Computed values

[rev-vdW-DF2//PBE0-D3(BJ)] the gas-phase reaction Ru(Me-amd)2(CO)2 → RuH(Me-amd)(CO)2 + CH3NC(CH3)NCH2, Me-amd: N,N'-dimethylacetamidinate (remark: not checked against measurements): reaction enthalpy at 298 K = 196.3 kJ/mol
[a collision-limit estimate on ωB97M-V//PBE0-D3(BJ)] gas-phase reaction P(tBu)3 → P(tBu)2 + tBu (remark: not checked against measurements): log10 of an upper bound on the high-pressure rate constant in s⁻¹ (200 °C) = -3.2, log10 of an upper bound on the high-pressure rate constant in s⁻¹ (300 °C) = 1.1, log10 of an upper bound on the high-pressure rate constant in s⁻¹ (400 °C) = 4.1
[DFT-HSE06] 4H-SiC in P63mc, interstitial W, net spin 1 μB at charge +1 and 0 μB at charge 0 (remark: such values missed their lab check): emission width at 0 K (electron capture at charge +1) = 0.34 eV, emission width at 0 K (hole capture at charge 0) = 0.37 eV
[transition-state theory on optB88-vdW//r2SCAN+rVV10] bare (110) face of tungsten, reaction Hf(NMe2)4 → Hf(NMe2)3* + NMe2* (Hf(NMe2)4 = tetrakis(dimethylamido)hafnium) at a full inhibitor layer of diethyl sulfide (bound by Et2S → C2H5S* + C2H5*; 2.7 per nm²), less one molecule per cell,, 1.48 nm² slab cell, gas phase at 10 Pa (remark: not checked against measurements; from a constrained structure, not a true saddle; the inhibitors move aside, over an unknown barrier; the product can fall back, so it assumes a further step that takes 1 s; the top may be a constrained point on the way into the layer; with estimated vibrations): log10 of the net rate per site in s⁻¹, ignoring competing reactions (150 °C) = -13.0, log10 of the net rate per site in s⁻¹, ignoring competing reactions (250 °C) = -14.3, log10 of the net rate per site in s⁻¹, ignoring competing reactions (350 °C) = -15.1